Simulation summary

Compound  Symmetry  Functional  Result
C12H20N10O6Zn  P-1  r²SCAN+rVV10  ⟨V_Bader⟩(Zn) 8.9 Å3; ⟨V_Bader⟩(C) 9.8 Å3; ⟨V_Bader⟩(O) 17.7 Å3; ⟨V_Bader⟩(N) 13.7 Å3; ⟨V_Bader⟩(H) 3.4 Å3
InNi₂La₂  P4/mbm, #127  r²SCAN  ⟨V_Bader⟩(La) 22.6 Å3; ⟨V_Bader⟩(Ni) 19.7 Å3; ⟨V_Bader⟩(In) 28.3 Å3
AgSeO₄  C2/c, #15  r²SCAN  ⟨V_Bader⟩(Ag) 18.4 Å3; ⟨V_Bader⟩(Se) 8.2 Å3; ⟨V_Bader⟩(O) 16.4 Å3
PdZr₄Si  P4/mcc, #124  r²SCAN  ⟨V_Bader⟩(Zr) 18.7 Å3; ⟨V_Bader⟩(Pd) 22.4 Å3; ⟨V_Bader⟩(Si) 21.9 Å3
CsCeCl5  C2/c  r²SCAN+rVV10  ⟨V_Bader⟩(Cs) 38.6 Å3; ⟨V_Bader⟩(Ce) 17.8 Å3; ⟨V_Bader⟩(Cl) 33.2 Å3
Zn₃Y₂  Cmcm, #63  r²SCAN  ⟨V_Bader⟩(Y) 17.9 Å3; ⟨V_Bader⟩(Zn) 23.8 Å3
Zn₂Pd₈Mg  C2/m, #12  r²SCAN  ⟨V_Bader⟩(Mg) 5.4 Å3; ⟨V_Bader⟩(Pd) 16.8 Å3; ⟨V_Bader⟩(Zn) 11.1 Å3
AlAu₆Ag₃  P2₁/m, #11  r²SCAN  ⟨V_Bader⟩(Ag) 16.0 Å3; ⟨V_Bader⟩(Au) 19.5 Å3; ⟨V_Bader⟩(Al) 6.6 Å3